1. Ti2VAuC (P4/mmm): r2SCAN imaginary part of the dielectric constant due to interband transitions at 3 eV 17, imaginary part of the dielectric constant due to interband transitions at 5 eV 8.4
2. Sc-Cu-In compound Sc₂Cu₂In (P4₂/mnm): r2SCAN imaginary part of the dielectric constant due to interband transitions at 0.5 eV 54, imaginary part of the dielectric constant due to interband transitions at 0.75 eV 52, imaginary part of the dielectric constant due to interband transitions at 1 eV 33, imaginary part of the dielectric constant due to interband transitions at 1.25 eV 25, imaginary part of the dielectric constant due to interband transitions at 1.5 eV 18, imaginary part of the dielectric constant due to interband transitions at 2 eV 17